Formula & Symmetry & Case & Theory & Result \\
\hline
K4Na2SbAs & P-6m2, no. 187 & - & r2SCAN+rVV10 & average on-site harmonic force constant for potassium 26 N/m; average on-site harmonic force constant for sodium 28 N/m; average on-site harmonic force constant for antimony 54 N/m; average on-site harmonic force constant for arsenic 40 N/m \\
Ca4As2Se & Fd-3m & - & r2SCAN and r2SCAN+rVV10 & largest ω_LO among the polar modes 260 1/cm \\
ZnIn2Se2S2 & P1, no. 1 & at T = 300 K & r2SCAN+rVV10 & wavenumber below which vibrational modes carry 50% of the heat current 35 1/cm; wavenumber below which vibrational modes carry 90% of the heat current 63 1/cm \\
GaAlTeO6 & P42nm, no. 102 & - & DFT-r2SCAN & mass-specific isochoric heat capacity at 298 K 0.479 J/(g K) \\